Compound	Space group	Case	Method	Remark	Result
indium arsenide (InAs)	F-43m	(111) ISF, ε<sub>⊥</sub> = −3% (tension positive), energies as enthalpies at the resulting constant normal stress	r2SCAN	not checked against measurements	fault energy per unit area 38.9 mJ/m²
germanium-I	-	H<sub>i</sub>–Ga<sub>Ge</sub> complex, at the experimental lattice parameters, charge state 0	r2SCAN	-	average net Bader charge of 2 germanium atoms at a distance of 4.4 Å from the defect centre -0.01 e